reaction Mo((CH3)3CN)2(N(CH3)2)2* → Mo((CH3)3CN)2(CH3NCH2)(N(CH3)2)* + H* on Si-terminated tetragonal MoSi2(112) precovered with 2.4 N(CH3)2 per nm², surface cell area 1.65 nm² by rev-vdW-DF2 (remark: this method missed its lab check on clean surfaces' barriers; it binds differently on the clean surface) → energy of the transition state less that on the clean surface, both relative to the gas 1.34 eV
SiH4* → SiH3* + H* on the Si-terminated Mo3Si(110) surface with 3.7 N(CH3)2/nm² preadsorbed, surface cell area 1.35 nm² by r2SCAN+rVV10//rev-vdW-DF2 (remark: the same calculation in rev-vdW-DF2 missed its lab check on clean surfaces' barriers; the layer rearranges into a higher form than its reference, and a lower one may exist; the search may have missed a lower arrangement of the layer) → activation barrier from the adsorbed reactant 0.46 eV, reverse activation barrier from the separately adsorbed products 0.17 eV, energy of the transition state relative to the gas-phase reactant -0.74 eV, energy of the transition state less that on the clean surface, both relative to the gas 0.54 eV
Ga1 Sb1 in #216, Zn on Ga's site at the Sb core of the 30° Shockley partial, Burgers vector 1/6⟨112⟩, line along ⟨110⟩, glide plane (111), core structure: glide set, with its core atoms paired along the line, one defect per 17.3 Å of line by HSE06 on r2SCAN geometries (remark: not checked against measurements; an electronic state is unsure) → most stable charge state (at the core, Fermi level at mid-gap) -1 e, most stable charge state (in the bulk, Fermi level at mid-gap) -1 e
amorphous In-Ga-Zn oxide (In:Ga:Zn = 2:1:2), In atom (bonded to 6 O at 2.15 to 2.41 Å), defect-free, quenched sample 7 by r2SCAN with semicore states (remark: such values missed their lab check, which had only other elements; a learned potential made the glass; the sign means little, as η is near 1) → quadrupole coupling C_Q of ¹¹⁵In -181 MHz
amorphous indium gallium zinc oxide with an atomic ratio of In:Ga:Zn = 3:1:1, In atom (bonded to 6 O; 3.47 Å from the defect) at an O vacancy (charge 0; the missing O was bonded to 1 In and 2 Ga; nearest metals In at 1.4 Å, Ga at 1.8 Å, Ga at 2.3 Å, In at 3.5 Å and In at 3.5 Å) by DFT (r2SCAN) (remark: not checked against measurements; a learned potential made the glass; it may ionize in a larger cell; with the core hole its sign may differ) → initial-state In 1s binding-energy shift (relative to its element's mean in the defect-free film) -0.43 eV, initial-state In 1s binding-energy shift (relative to the same atom without the defect) 0.03 eV
amorphous indium gallium zinc oxide with an atomic ratio of In:Ga:Zn = 4:1:1, O atom (bonded to 4 In; 2.68 Å from the defect) at an O vacancy (charge 0; the missing O was bonded to 4 In; nearest metals In at 2.0 Å, In at 2.1 Å, In at 2.5 Å, In at 2.7 Å and Ga at 3.4 Å) by DFT (r2SCAN) (remark: not checked against measurements; a learned potential made the glass; with the core hole its sign may differ) → initial-state O 1s binding-energy shift (relative to its element's mean in the defect-free film) 0.24 eV, initial-state O 1s binding-energy shift (relative to the same atom without the defect) 0.31 eV
HfZrO4 in Pc, La on Hf's site next to a vacancy of O, polar orthorhombic phase, Hf and Zr in alternate (001) planes, charge +2, spin 1/2, on the O site with 2 Hf and 1 Zr at a mean 2.11 Å, about C1 symmetry, nucleus: Hf with 7 O at 2.09 to 2.20 Å, 2.14 Å from the atom with the most spin by DD-PBE0 on HSE06 geometries (remark: the defect's images may have set the spin's place; the isotropic part lacks core polarization) → isotropic ¹⁷⁷Hf hyperfine coupling a -16.6 MHz, axial ¹⁷⁷Hf hyperfine coupling b (A∥ = a + 2b) -0.56 MHz
InGaZnO4 (R3m) doped with germanium to 4.9×10²⁰ atoms/cm³ (4% of the gallium sites), crystalline, Ga and Zn in distinct layers, ordered neutral dopants, lattice constants fixed at pristine r2SCAN values, SOC neglected by LAK on r2SCAN geometries (remark: not checked against measurements) → number of free electrons per dopant 1
α-cristobalite SiO2(101) with 4.9 single silanols per nm², reaction Y-O-H* + AlMe3 → Y-O-AlMe2* + CH4 (next cycle's ligand exchange; following O-H* + YCp3 → O-Y(C5H5)2* + CpH and then O-Y(C5H5)2* + H2O → O-Y(C5H5)(OH)* + CpH and then O-Y(C5H5)(OH)* + H2O → O-Y(OH)2* + CpH; the grafted Y is bonded to three O and one OH of the surface), 1.63 nm² cell by RPBE//r2SCAN+rVV10 (remark: r2SCAN+rVV10 missed its lab check on barriers; a surface group had already gained or lost an atom, unlike in the equation; the starting fragment isn't quite the equation's) → activation barrier (from the adsorbed state) 0.97 eV, transition-state energy (relative to the separated reactants) -0.06 eV, reverse barrier (from the adsorbed products) 1.82 eV
tetragonal HfO2, Ni(Hf) defect by DFT (r2SCAN) → Bader charge of the Ni atom (defect charge +6) 1.64 e, Bader charge of the Ni atom (defect charge +5) 1.63 e, Bader charge of the Ni atom (defect charge +4) 1.63 e, Bader charge of the Ni atom (defect charge -1) 1.56 e, Bader charge of the Ni atom (defect charge -2) 1.33 e, Bader charge of the Ni atom (defect charge -3) 0.73 e
gaseous Pt(MeCp)HMe2, name: hydridodimethyl(methylcyclopentadienyl)platinum by binary-encounter-Bethe (BEB) theory on G0W0 levels//ωB97X-D3(BJ) (remark: not checked against measurements) → total electron-impact ionization cross section at 10 eV 0.760 Å², total electron-impact ionization cross section at 12 eV 2.25 Å², total electron-impact ionization cross section at 15 eV 5.59 Å², total electron-impact ionization cross section at 20 eV 12.2 Å², total electron-impact ionization cross section at 30 eV 21.4 Å², total electron-impact ionization cross section at 50 eV 28.4 Å²
amorphous In-Ga-Zn oxide (In:Ga:Zn = 2:1:3), In atom (bonded to 5 O; 2.96 Å from the defect) at an O vacancy (charge 0; the missing O was bonded to 1 In, 1 Ga and 1 Zn; nearest metals Ga at 1.7 Å, Zn at 1.7 Å, In at 2.2 Å, In at 3.0 Å and Zn at 3.3 Å) by HSE06 on r2SCAN geometries (remark: such values missed their lab check, which had only other elements; a learned potential made the glass) → quadrupole coupling C_Q of ¹¹⁵In 225 MHz
Rh(CH2CHCH2)(CO)2 adsorbed on Si-terminated MnP-type RhSi(011) (axes b < a < c) precovered with 7.6 I per nm², surface cell area 1.58 nm² by optB88-vdW//rev-vdW-DF2 (remark: the same calculation in rev-vdW-DF2 missed its lab check on clean surfaces; an adsorbed state may be short-lived; it binds differently on the clean surface) → change in adsorption energy from the clean surface (positive if weaker) 1.97 eV
surface step WBr5* + Si* → WBr4* + SiBr* on the Si-terminated tetragonal WSi2(112) surface carrying 14.5 preadsorbed Si per nm², surface cell area 1.24 nm² by harmonic transition-state theory on optB88-vdW//rev-vdW-DF2 (remark: the same calculation in rev-vdW-DF2 missed its lab check on clean surfaces' barriers; it may split as it lands; the surface itself rearranges; the search may have missed a lower arrangement of the layer; only an estimate, as no saddle converged; may be too fast, as any rise to the separated fragments isn't counted) → log10 of the forward rate constant in s⁻¹ (200 °C, per site at unit coverages) -3.8, log10 of the forward rate constant in s⁻¹ (300 °C, per site at unit coverages) -0.9, log10 of the forward rate constant in s⁻¹ (400 °C, per site at unit coverages) 1.1
C1 Si1 in #186, F on C's site at the Si core of the Frank partial of vacancy type, 4H polytype, b = 1/4[0001], u = ⟨11-20⟩, stacking-fault plane (0001), lowest-energy core model found, linear defect density 1 per 12.3 Å by DFT (r2SCAN) → distance from F to its nearest atom (in the bulk, charge +1) 1.79 Å, Löwdin charge of F (in the bulk, charge +1) -0.42 e
Cd-doped InAlP2 (P-4m2, 1.4×10²¹ cm⁻³, 12.5% of In sites substituted), ordered alloy, neutral dopants in a periodic supercell, undoped r2SCAN lattice parameters by DFT (r2SCAN) (remark: the same calculation in HSE06 missed its lab check) → change from spin-orbit coupling in the optical effective mass (undoped host with as many holes in rigid bands) 4 %